Task: estimate the r2SCAN+rVV10//rev-vdW-DF2 result for NH$_2$* on Mo(110) with C5H5 preadsorbed at 2.3 nm⁻² (A = 1.75 nm²) (remark: the same calculation in rev-vdW-DF2 missed its lab check on clean surfaces; the clean surface's cell may differ in width).
Answer: weakening of adsorption relative to the clean surface (positive if weaker) 0.14 eV

Task: estimate the optB88-vdW//rev-vdW-DF2 result for Rh(CH$_2$CHCH$_2$)$_3$ adsorbed on Rh(111) already carrying 5.7 NH adsorbates per square nanometre (A = 1.57 nm²) (remark: the same calculation in rev-vdW-DF2 missed its lab check on clean surfaces; it may split as it lands; it binds differently on the clean surface).
Answer: weakening of adsorption relative to the clean surface (positive if weaker) 0.43 eV